Q: What does r²SCAN give for an O atom (bonded to 2 In and 1 Ga; 3.11 Å from the defect) at an O vacancy (charge +2; the missing O was bonded to 1 In, 1 Ga and 2 Zn; nearest metals In at 2.3 Å, Zn at 2.4 Å, Zn at 2.5 Å, Ga at 2.8 Å and Zn at 3.4 Å) in amorphous InGaZnO4 of low density (5.24 g/cm³) (remark: such values missed their lab check; a learned potential made the glass)?
A: The ¹⁷O NMR quadrupolar coupling parameter C_Q is 6.07 MHz and the electric field gradient asymmetry parameter is 0.38.